First-principles data

crystal  space group  system  functional  remark  average electron effective mass [m₀]
TiSn3S4Se4  P3m1  +1.5% biaxial strain in the (0001) plane, other dimensions held  PBE+D3(BJ)  doubtful: the gap is so narrow that the bands may be inverted  0.58
calcite lutetium borate  -  under biaxial strain of +1% in the (0001) plane  r2SCAN+D3(BJ)  -  0.45